First-principles data

According to PBEsol, a Ge<sub>3</sub>Se<sub>4</sub>(010) slab (space group C2/m) (5.6 Å film) (remark: doubtful) has a DOS near E<sub>F</sub> (about ±0.2 eV) of 0.363 states/eV per atom. According to PBEsol, the (101) surface of CrIr (space group P4/mmm) (10.7 Å film) (remark: doubtful) has a DOS near E<sub>F</sub> (about ±0.2 eV) of 1.085 states/eV per atom, a spin polarization near the Fermi level of 4.59 % and a highest spin magnetic moment among all atomic sites of 0.891 Bohr magnetons. According to mBEEF, the (110) surface of W2Pt3Pd (space group Pmm2) (9.0 Å film) has a DOS near E<sub>F</sub> (about ±0.2 eV) of 0.570 states/eV per atom. According to PBEsol, a Ti<sub>3</sub>B<sub>4</sub>(010) slab (space group Immm) (6.5 Å film) has a DOS near E<sub>F</sub> (about ±0.2 eV) of 0.706 states/eV per atom. According to r2SCAN+SOC, Zn<sub>2</sub>HfSc (space group Fm-3m) has a DOS near E<sub>F</sub> (about ±0.2 eV) of 0.820 states/eV per atom and an average Fermi velocity of 2.707 10⁵ m/s. At the r2SCAN level, the (10-10) surface of YAlSi (space group P-62m) (18.1 Å film) shows a DOS near E<sub>F</sub> (about ±0.2 eV) of 0.458 states/eV per atom. According to BEEF-vdW, the (001) surface of FeCo4Ni7 (space group P-1) (12.0 Å film) has a DOS near E<sub>F</sub> (about ±0.2 eV) of 1.101 states/eV per atom, a spin polarization near the Fermi level of -73.59 % and a highest spin magnetic moment among all atomic sites of 2.756 Bohr magnetons. According to LDA, the (001) surface of Ag2PO4 (space group Fddd) (8.9 Å film) has a DOS near E<sub>F</sub> (about ±0.2 eV) of 0.433 states/eV per atom. According to r2SCAN+rVV10, a Co<sub>2</sub>WTi<sub>3</sub>(101) slab (space group P4/mmm) (11.5 Å film) has a DOS near E<sub>F</sub> (about ±0.2 eV) of 0.991 states/eV per atom. At the HSE06 level, an Al<sub>3</sub>AgY<sub>3</sub>Ge<sub>2</sub>(10-10) slab (space group P-62m) (18.1 Å film) shows a DOS near E<sub>F</sub> (about ±0.2 eV) of 0.334 states/eV per atom. At the HISS level, a WSi(100) slab (space group P4/nmm) (11.0 Å film) shows a DOS near E<sub>F</sub> (about ±0.2 eV) of 0.394 states/eV per atom. At the r2SCAN level, an AlYLaMg(110) slab (space group F-43m) (5.3 Å film) shows a DOS near E<sub>F</sub> (about ±0.2 eV) of 1.290 states/eV per atom.